Computed values

reaction Ru(tmm)(CO)3* → Ru(CO)3* + tmm* on Ru(10-15) precovered with 8.9 NH per nm², 1.69 nm² cell, tmm: trimethylenemethane by harmonic transition-state theory on RPBE//rev-vdW-DF2 (remark: no saddle, as the path falls straight to the products; may be too fast, as any rise to the separated fragments isn't counted) => common logarithm of the reaction probability per surface collision from the gas phase at 300 °C, layer blocking not included -19.4
wurtzite AlN (P63mc), Ti on Al's site next to Zr on Al's site, charge -1, spin 1/2, about Cs symmetry, nucleus: Ti with 4 N at 2.01 to 2.09 Å, part of the defect, 2.66 Å from the atom with the most spin by HSE06 (remark: not checked against measurements; the ground state is unsure) => nuclear quadrupole coupling constant CQ of ⁴⁷Ti -36.8 MHz, quadrupole asymmetry parameter 0.08
rutile titanium dioxide (P4_2/mnm), substitutional W on the Ti site (W_Ti), charge 0, spin 1, about Cs symmetry, nucleus: Ti with 6 O at 1.93 to 2.00 Å, 3.56 Å from the atom with the most spin by PBEsol on HSE06 geometries (remark: hardly checked against measurements for such a metal; much of the isotropic part may be the PAW potential's error; the orbital term is left out, and may be large) => ⁴⁷Ti isotropic hyperfine coupling constant -4.69 MHz
clean Ge(001)-(2×1) under −3.0% biaxial strain, neutral Te atom on Ge's site, 1.20 nm² surface cell by r²SCAN+rVV10 (remark: its electronic state is in doubt) => mean tellurium–host bond length in the third atomic layer between the dimer rows 2.71 Å
amorphous In-Ga-Zn-O (In:Ga:Zn = 1:3:6), Zn atom (bonded to 4 O; 3.52 Å from the defect) at an O vacancy holding one H (charge +1; as H on metal; the missing O was bonded to 1 Ga and 3 Zn; nearest metals Zn at 1.7 Å, Zn at 2.1 Å, Ga at 2.7 Å, Zn at 2.7 Å and Ga at 3.5 Å) by r²SCAN (remark: not checked against measurements; a learned potential made the glass; without the cell's charged background, about 0.2 eV higher per unit of positive charge; with the core hole its sign may differ) => Zn 1s binding energy shift in the initial-state approximation, relative to the Zn mean in the pristine film 0.01 eV, defect-induced initial-state shift in the Zn 1s binding energy of the same atom 0.01 eV
gaseous GeMe2Cl, name: chlorodimethylgermanium by G0W0@ωB97X-D3(BJ)//ωB97X-D3(BJ) (remark: not checked against measurements) => binding energy of occupied level 7 counted down from the HOMO, degenerate levels counted once 12.1 eV, binding energy of occupied level 8 counted down from the HOMO, degenerate levels counted once 12.4 eV, binding energy of occupied level 9 counted down from the HOMO, degenerate levels counted once 14.5 eV, binding energy of occupied level 10 counted down from the HOMO, degenerate levels counted once 14.9 eV, binding energy of occupied level 11 counted down from the HOMO, degenerate levels counted once 16.2 eV, binding energy of occupied level 12 counted down from the HOMO, degenerate levels counted once 16.8 eV
reaction Ru(acac)2(CO)2* → Ru(acac)(CO)2* + acac* on Al-terminated RuAl(100) precovered with 11.2 H per nm², 1.61 nm² cell, acac: acetylacetonate by r²SCAN+rVV10//rev-vdW-DF2 (remark: the same calculation in rev-vdW-DF2 missed its lab check on clean surfaces' barriers; any barrier to entering the layer is left out; the saddle is mainly another motion than the bond's breaking) => apparent activation energy relative to the gas-phase reactant -4.78 eV
Te-doped GaSb (F-43m, 2.7×10²⁰ cm⁻³, 1.56% of Sb sites substituted), without spin-orbit coupling, r2SCAN+rVV10 cell size and shape kept as before doping, periodically spaced neutral dopants by TASK on r²SCAN geometries (remark: not checked against measurements) => Fermi energy referenced to the CBM (RBA, dopant-free host, same electron density) 0.431 eV, density of states at the Fermi energy for a rigid-band model of the pristine host with equal electron density 2e+21 per eV per cm³
AuAl2 (Fm-3m), free-standing 0.64 nm thick (110) film, 3 atomic layers by r²SCAN (remark: not checked against measurements) => per-atom excess energy E_exc vs. bulk (0 K) 0.472 eV per atom, surface excess energy based on nominal area at 0 K 1.34 J/m^2
(2×1)-reconstructed Si(100) surface with each dimer atom capped by a single Cl, etch step FNO(g) → F (held as an anion, near the surface but with no covalent bond to it) + NO (near the surface, with no covalent bond to it), with none of the surface's bonds parted, where the NO is held as a cation (the first reaction of FNO near the Si-Si back bond of (*Si)2(*SiCl)SiCl), 1.18 nm² surface cell by transition-state theory on r²SCAN+rVV10 (remark: this method missed its lab check on barriers; a lower path may exist; another bond may react more easily; the saddle may be that of another motion) => log10 of the rate of passage through the TS in s⁻¹ per free site from the gas-phase reactant at 1 Torr and 25 °C 3.7, log10 of the rate of passage through the TS in s⁻¹ per free site from the gas-phase reactant at 1 Torr and 250 °C 2.8, log10 of the rate of passage through the TS in s⁻¹ per free site from the gas-phase reactant at 1 Torr and 600 °C 2.6
gas-phase dissociative ionization e⁻ + HfCp(NMe2) → HfCp + NMe2⁺ (rearranged) + 2 e⁻ by r²SCAN-D4//ωB97X-D3(BJ) (remark: not checked against measurements) => thermodynamic energy threshold E_thr at 0 K 9.75 eV
germanium (100)-(2×1) surface passivated with one OH and one H per dimer, OH groups in a line on one side of the dimer row, reaction O-H* + Zr(NMe2)4 → O-Zr(NMe2)3* + HNMe2 (first ligand exchange), 1.28 nm² surface cell by RPBE//r²SCAN+rVV10 (remark: not checked against measurements) => ΔE_ads before reaction (negative if bound) 0.62 eV, energy change on going from the separated reactants to the separated products -0.59 eV, reaction energy for the lowest-energy site found, between separated reactants and separated products -0.73 eV, energy of the adsorbed products relative to the separated reactants, before desorption -0.38 eV, desorption energy of the gaseous product -0.22 eV
Hf (P63/mmc), dissolved Mn by RPBE on r²SCAN geometries (remark: the same calculation in r2SCAN missed its lab check) => Q_int (equilibrium, from the most stable site) 1.57 eV
Sn replacing Ga, plus added H, near the interface of an amorphous HfO2 layer on amorphous InGa3Zn2O8, 1.2 Å from interface 1 on the amorphous InGa3Zn2O8 side by HSE06 (remark: one site in one model; one charge is only metastable; the glass itself may hold the carrier; includes a wider rearrangement of the stack; its depth differs with its charge; this method missed its lab check) => +2/0 CTL referenced to the VBM of amorphous InGa3Zn2O8 3.64 eV
C-type yttrium oxide, substitutional N on the O site next to substitutional N on the O site (N_O–N_O), charge +3, C1 symmetry, local vibrational mode: the only one, mainly a stretch of N-N by r²SCAN => E_kin(atom)/E_kin(mode) for the other of the two N atoms in the defect 0.50, kinetic energy distribution (KED) fraction for one of the two N atoms in the defect 0.50, angle between ⟨110⟩ and the displacement of the other of the two N atoms in the defect 10 degrees
amorphous In-Ga-Zn-O (In:Ga:Zn = 2:1:2), Ga atom (bonded to 4 O at 1.80 to 1.88 Å), undefected host, quenched structure no. 7 by LAK on r²SCAN geometries (remark: such values missed their lab check; a learned potential made the glass) => C_Q(⁷¹Ga) -15.6 MHz
decomposition of (CH3)2NNH2* to CH3N(CH2)NH2* + H* over Ir(111) in the presence of coadsorbed cyclopentadienyl (Cp) at 1.9 nm⁻², surface cell area 1.61 nm² by r²SCAN+rVV10//rev-vdW-DF2 (remark: the same calculation in rev-vdW-DF2 missed its lab check on clean surfaces' barriers; the layer has a lower arrangement that the search missed; any barrier to entering the layer is left out) => apparent activation energy relative to the gas-phase reactant -0.86 eV
aqueous AlCl2(H2O)-PH2 + H3PO4 reaction (Al–P cleavage, AlP cluster model), 3 additional explicit water molecules, 1 M etchant, pathway in which the metal first binds the incoming group by ωB97M-V/SMD//B3LYP-D4 (remark: this method missed its lab check; no saddle was found, so a constrained structure stands in for it; in ωB97M-V/SMD it lies below a neighboring minimum, so is no barrier from that side; includes the metal's uptake of water; the metal may hold too few waters) => G_rel of the 4th TS (Al–P bond-breaking step, 25 °C, separated reactants as reference) -101.4 kJ mol⁻¹
monoclinic HfO2 (P21/c), Tc on Hf's site, charge +2, spin 1/2, about C1 symmetry, nucleus: Hf with 7 O at 2.02 to 2.27 Å, 3.32 Å from the atom with the most spin by r²SCAN on HSE06 geometries => Voronoi atomic spin population ρ 0.001 electrons
α-cristobalite SiO2(101) (4.9 F/nm²) with 0.6 HF/nm² added, recoil ejection of H from the surface, outermost H atom with 1 H-O bond to the surface, recoil along the outward surface normal, 1.63 nm² cell, 0 K by r²SCAN => interatomic distance in the H–O bond to the surface before momentum transfer 0.96 Å, Bader partial charge on the recoil hydrogen atom before it is kicked 0.67 e, mean Bader charge on the bonded O neighbors before the kick -1.44 e
Ti diffusion along the coincidence interface of Ru(0001) with O-terminated α-quartz SiO2(0001), commensurate 13:4 interface supercell, rotated 13.9°, SiO2 strained -0.9%/-0.9% by r²SCAN (remark: this method missed its lab check; an idealized interface; may depend on the cell's width; metastable, as the host can rebuild around the defect) => interstitial or interstitialcy Ti defect energy, with the most stable Ti state there as zero 0.00 eV
dimolybdenum carbide (Pbcn), interstitial Cl (Cl_i), stablest site, Cl surrounded by 6 Mo and 3 C atoms, host C shifted off lattice sites, Cl extracted from HCl with H2 evolved by RPBE on rescaled r²SCAN geometries (remark: not checked against measurements; the lowest interstitial has a host atom off its site, which may take a high barrier to reach; in the undisturbed crystal it would dissolve less, bind to vacancies more strongly and perhaps move faster) => E_sol (no ZPE) 6.25 eV, solution energy with zero-point vibrational energy (ZPVE) evaluated at the r2SCAN level 6.27 eV
tantalum nitride (P-62m), (10-10) cleavage, ε-phase, cleavage through a 1.50 Å interlayer gap giving mixed Ta–N and pure Ta terminations by RPBE on rescaled r²SCAN geometries (remark: not checked against measurements; may be of another magnetic state) => ideal work of separation W_sep to create two unrelaxed surfaces 6.12 J/m^2, rigid-block cohesive strength estimated at the separation of maximum traction in r2SCAN 50.5 GPa
hydroxylated α-Al2O3(0001), with 15.3 bridging OH per nm², Ti atom (bonded to 4 O, and to O of the surface) of intact adsorbed Ti(OEt)4, coverage 0.73 per nm² by r²SCAN on r²SCAN+rVV10 geometries => initial-state Bader charge of Ti (no core hole) 2.27 e